[DFT (PBEsol)] Zr5CrN6 [C2/m] (remark: not the ground state): density of states within about 0.4 eV of the Fermi level = 0.382 states/eV per atom, spin polarisation near the Fermi level = 10.58 %, largest spin moment on one atom = 2.180 μB
[DFT (PBEsol)] CoAuAgSn2 [P3m1], spin-restricted: volume = 18.6 Å³ per atom
[r2SCAN meta-GGA] Hf3Co4Ge4 [Immm]: elastic Debye temperature = 411.1 K
[PET-OMat-S (machine-learned potential)] La4Au3Ge [Pmm2]: lowest optical phonon at the zone centre (negative if imaginary) = 19.95 cm⁻¹
[DFT (PBEsol)] GeSi5 [P-3m1], uniaxial strain ε = +2% along [0001]: volume = 20.8 Å³ per atom
[TM] Hf2Ti2Cr3N7 [R3m], pressure: 3 GPa: magnetic moment = 0.43 μB per atom
[DFT (PBEsol)] Fe6Al5Ge [Cmmm]: volume = 11.5 Å³ per atom
[PET-OMat-S (machine-learned potential)] PdPt6 [C2/m]: shear modulus (Hill average) = 42.48 GPa, Young's modulus (Hill average) = 120.2 GPa, Poisson's ratio (Hill average) = 0.414, longitudinal speed of sound in a polycrystal = 3.866 km/s, transverse speed of sound in a polycrystal = 1.477 km/s, elastic Debye temperature = 199.8 K
[HSE06 hybrid DFT] Ba2HfOS3 [Immm], (001) biaxial strain, ε = -1%: calculated smallest direct gap = 2.563 eV, energy relative to the unstrained cell = 3.320 meV/atom, mean in-plane stress, positive in tension = -2.108 GPa
[HSE03] Sr2PtAuAl12 [I4/mmm]: density of states within about 0.4 eV of the Fermi level = 0.224 states/eV per atom
[r2SCAN meta-GGA] Cs4RbKP2 [P-62m]: formation energy = -0.31 eV per atom
[r2SCAN meta-GGA] CeFeSi2 [Cmcm]: density of states within about 0.2 eV of the Fermi level = 1.143 states/eV per atom